Relaxed structures from a DFT study of the aqueous cleavage of the Nb-N bond of NbO(OH)2-NHNbO(OH)2 (a cluster model of the oxidised surface of a nitride of Nb) by HCl; 3 further explicit waters, its parts already together

They can include metastable forms and fragments. Learned potentials proposed many of the starting structures.

An intermediate (1 Cl, 12 H, 1 N, 2 Nb and 9 O atoms, singlet), relaxed in B3LYP-D4 in a continuum of water:
25
pbc="F F F"
O 0.186 -3.134 1.151
Nb 0.724 -1.318 0.712
O -1.31 -1.245 -0.137
O 2.652 -1.389 0.726
N 0.725 0.429 -0.623
Nb -0.415 2.349 -0.401
O -1.961 1.136 -0.845
O 1.079 2.89 0.72
O 0.051 2.975 -1.947
Cl -1.912 4.22 0.215
O 0.438 -0.504 2.227
O 1.064 -2.421 -1.458
O -1.18 1.607 1.796
H -2.002 -1.745 0.323
H 3.174 -1.784 0.01
H 1.708 0.714 -0.679
H 1.231 2.544 1.613
H -1.683 -0.339 -0.409
H 0.493 0.1 -1.566
H -2.106 1.322 1.823
H 1.68 -2.005 -2.082
H 0.252 -2.579 -1.967
H -2.243 1.151 -1.773
H -0.652 0.828 2.098
H 0.007 -3.804 0.473

The products' complex (1 Cl, 12 H, 1 N, 2 Nb and 9 O atoms, singlet), relaxed in B3LYP-D4 in a continuum of water:
25
pbc="F F F"
O 0.175 -3.499 0.048
Nb -0.872 -1.87 0.118
O -1.304 0.159 0.831
O -2.503 -2.459 0.099
N -0.752 -2.052 2.407
Nb 1.043 2.265 -1.508
O 1.125 0.826 -2.484
O -0.757 2.205 -0.572
O 0.262 3.588 -2.698
Cl 3.226 3.374 -1.807
O -0.666 -1.131 -1.639
O 1.695 1.628 0.244
O 1.272 -0.979 0.602
H -2.1 0.329 1.357
H -0.244 -4.368 0.155
H -0.838 -3.027 2.709
H -1.509 2.52 -1.096
H 0.029 4.492 -2.433
H -1.483 -1.527 2.896
H 1.694 2.171 1.048
H 0.026 -0.498 -1.94
H 2.006 -1.428 0.156
H 1.439 -0.002 0.496
H 0.146 -1.709 2.757
H -1.111 0.992 0.255

The reactants' complex (1 Cl, 12 H, 1 N, 2 Nb and 9 O atoms, singlet), relaxed in B3LYP-D4 in a continuum of water:
25
pbc="F F F"
O 2.651 2.14 -1.65
Nb 1.245 1.207 -1.277
O -0.423 1.881 -1.999
O 1.46 -0.344 -2.365
N 1.405 -0.037 0.495
Nb -0.399 -0.781 1.623
O 0.432 -1.331 3.028
O -2.093 -1.691 1.895
O -1.597 -0.222 -0.418
Cl -0.838 -2.437 -2.498
O 0.193 -2.531 0.361
O 0.749 2.559 0.466
O -0.79 1.092 2.043
H -0.551 2.784 -2.328
H -1.494 -0.88 -1.147
H 1.967 -0.858 0.25
H 0.758 -1.041 -2.439
H -1.553 0.651 -0.854
H 1.95 0.465 1.206
H 0.083 2.155 1.091
H -0.044 -3.389 0.752
H 0.406 3.431 0.212
H -2.76 -1.664 1.19
H -0.635 1.405 2.95
H -0.124 -2.564 -0.587
